First-principles data

* monoclinic HfO2 (P21/c), W on Hf's site next to interstitial H, charge 0, spin 1/2, about C1 symmetry, nucleus: Hf with 7 O at 2.04 to 2.25 Å, 3.31 Å from the atom with the most spin: DFT-HSE06 (remark: hardly checked against measurements for such a metal; the isotropic part lacks core polarization) principal component of A(¹⁷⁷Hf) with the smallest absolute value 6.50 MHz, intermediate-magnitude principal value of the ¹⁷⁷Hf hyperfine tensor 6.90 MHz, principal component of A(¹⁷⁷Hf) with the largest absolute value 7.75 MHz